Formula & Symmetry & Method & Remark & Calculated band gap [eV] \\
\hline
Al₂Te₄O₁₁ & P2₁/c & hybrid DFT (HSE06) & - & 4.01 \\
Cm₄VO₄Se₄ & C2/m & hybrid DFT (HSE06) & - & 1.84 \\
PdCdSr₃O₆ & R3̄c & hybrid DFT (HSE06) & - & 3.52 \\
Np₂CrRb₂S₆ & C2/m & r2SCAN+rVV10 & - & 0.00 \\
VBaAs₂O₈ & P2₁/c & hybrid DFT (HSE06) & - & 4.16 \\
SrCr2(P2O7)2 & P-1 & hybrid DFT (HSE06) & - & 4.58 \\
CsCl-type PdHf & - & DFT (r2SCAN) & - & 0.00 \\
La₃ONS₂ & C2/m & hybrid DFT (HSE06) & - & 2.92 \\
EuCl₃·6H₂O & P2/c & hybrid DFT (HSE06) & - & 3.05 \\
CuBSe₂ & Pna2₁ & hybrid DFT (HSE06) & - & 2.61 \\
PdCs₂I₂Br₄ & I4/mmm & hybrid DFT (HSE06) & - & 1.22 \\
SnAg₅Mg₂ & I4/mmm & DFT (r2SCAN) & - & 0.00 \\
Y8GeSe4S3 & R-3m & hybrid DFT (HSE06) & - & 0.00 \\
AuNdBaSe₂S & Cmcm & hybrid DFT (HSE06) & 4f levels left out & 1.89 \\
CaEuO₂H₂Cl₂ & P3m1 & hybrid DFT (HSE06) & - & 2.69 \\
NiPt₂O₆As & C2/c & hybrid DFT (HSE06) & - & 0.38 \\
olivine-type CoCaGeO₄ & - & hybrid DFT (HSE06) & - & 4.01 \\
NiTeO₄ & Imma & hybrid DFT (HSE06) & - & 2.44 \\
Ca3ScRh8 & R3m & DFT (r2SCAN) & - & 0.00 \\
Cr₄CeSe₈ & R3̄m & hybrid DFT (HSE06) & - & 0.00 \\
PtPd₂SrAs & P4/nmm & DFT (r2SCAN) & - & 0.00 \\
K2NaIrO4 & I-4 & hybrid DFT (HSE06) & - & 1.41 \\
SnPbBaBr₆ & P4₂nm & r2SCAN+rVV10 & - & 2.95 \\
C₁₇H₁₇BrO₅ & P2₁ & hybrid DFT (HSE06) & - & 4.63 \\